DFT results

formula & symmetry & case & method & remark & result \\
\hline
AcOCl & No. 129 & neutral Cl monovacancy (V_Cl), 24-atom supercell, elemental reference states & r²SCAN-L & - & E_f 4.60 eV \\
RuCu6Ni2 & No. 71 & - & r2SCAN & - & density of states within about 0.4 eV of the Fermi energy 0.738 states/eV per atom; near-E_F spin polarization -43.29 %; Voigt–Reuss–Hill shear modulus 61.10 GPa; E_VRH 164.9 GPa; highest spin moment of any atom 1.314 μ_B; energy of mixing ΔE_mix (reference states: RuNi8 and RuCu8, both in space group I4/mmm) 42.31 meV atom⁻¹ \\
dehydroxylated pyrophyllite (Al2Si4O11) & No. 2 & two-dimensional crystal, 1L & r²SCAN+rVV10 & - & EA 2.20 eV \\
Nb5WC2N4 & No. 44 & Ti dopant on a Nb site (Ti_Nb) (site 1 of 3), 1 out of 10 & rev-vdW-DF2 & doubtful: it includes the strain energy of another functional's geometry & energy of substitution -0.27 eV \\
HfRhSi & - & (100) film, about 13 Å thick, with Ti for the outermost Hf & HSE06 & - & density of states within about 0.2 eV of the Fermi energy 0.321 states/eV per atom \\
(010)-oriented TiCoP surface & No. 62 & thickness t = 7.0 Å & MS1 & doubtful: it includes the strain energy of another functional's geometry & surface energy σ 2.80 J/m2 \\
MgNi4Zn & F-43m & - & HSE06 & - & density of states within about 0.4 eV of the Fermi energy 0.625 states/eV per atom \\
NbW4CrN6 & No. 187 & neutral W monovacancy (V_W) (site 2 of 2), 48-atom simulation cell & HSE06 & not the ground state & density of states within about 0.4 eV of the Fermi energy 0.318 states/eV per atom; near-E_F spin polarization -3.06 %; M_tot per cell 11.1 μ_B; highest spin moment of any atom 2.683 μ_B \\
CoNiCuAl3 & No. 99 & Fe dopant on a Ni site (Fe_Ni), 1 out of 4 & r2SCAN & - & energy of substitution 0.90 eV \\
AgBiOSe & No. 129 & - & r²SCAN+D3(BJ)-ATM & - & atomic volume 18.8 Å³/atom \\
Zr4ZnInC2 & No. 187 & Cd dopant on a Zn site (Cd_Zn), 1 out of 4 & PBEsol & - & energy of substitution -0.12 eV \\
Au3Zn8 & No. 12 & - & r2SCAN & - & ρ 11.34 g cm⁻³; mean nearest-neighbour distance 2.711 Å; a-axis length 8.751 Å; cell parameter along the b axis 3.856 Å; c-axis length 9.982 Å; β angle of the conventional unit cell 104.3 degrees \\
La4AuZn2Al & No. 12 & - & r2SCAN & - & average distance d_avg from Au to the 8 nearest atoms 3.247 Å \\
Sc4HfAl2 & No. 166 & - & LDA & doubtful: it includes the strain energy of another functional's geometry & E_form -0.21 eV atom⁻¹ \\
(010)-oriented orthorhombic NiGe surface & No. 62 & thickness t = 5.1 Å & LDA & - & calculated band gap 0.00 eV \\
Rh2In3 & P-3m1 & - & r2SCAN & - & a-axis length 4.488 Å; c-axis length 5.493 Å; ρ 9.536 g cm⁻³; mean nearest-neighbour distance 2.723 Å; shortest interatomic distance 2.719 Å \\
Ag3Te & P63/mmc & (10-11) surface, 10.6 Å film & HSE06 & doubtful: it includes the strain energy of another functional's geometry & surface energy σ 0.17 J/m2 \\
Ag2RhBr6 & P-31m & sheet, 2 layers & mBEEF & - & density of states within about 0.2 eV of the Fermi energy 1.060 states/eV per atom \\
L10 VIr & - & - & HSE06 & - & density of states within about 0.4 eV of the Fermi energy 0.765 states/eV per atom \\
(110)-oriented HfZr2Ag surface & No. 123 & thickness t = 11.1 Å & LDA & doubtful & density of states within about 0.2 eV of the Fermi energy 1.281 states/eV per atom \\
LaY3Ni4O10 & Pm & - & PBEsol & - & shear sound speed (polycrystalline) 3.217 km/s; Debye temperature derived from elastic moduli 474.0 K \\
Y2IrIn & P4/mmm & - & PBEsol & - & density of states within about 0.4 eV of the Fermi energy 0.584 states/eV per atom \\
ZrSnS2Te2 & No. 156 & Fe dopant on a Sn site (Fe_Sn) (next to 6 Te), 1 out of 8 & rVV10 & - & density of states within about 0.4 eV of the Fermi energy 0.429 states/eV per atom; near-E_F spin polarization -6.54 %; M_tot per cell 1.242 μ_B; highest spin moment of any atom 1.438 μ_B \\
Pb4S2SeTe & No. 25 & Bi dopant on a Te site (Bi_Te), 1 out of 4 & vdW-DF3-opt2 & doubtful: it includes the strain energy of another functional's geometry & energy of substitution 1.38 eV \\